Simulation summary

| Formula | Symmetry | Functional | Elastic constant (C11) [GPa] | Elastic constant (C12) [GPa] | Elastic constant (C13) [GPa] | Elastic constant (C33) [GPa] | Elastic constant (C44) [GPa] |
|---|---|---|---|---|---|---|---|
| Ti6SiBi2 | P-62m | r2SCAN meta-GGA | 171 | 72.6 | 78.0 | 168 | 63.8 |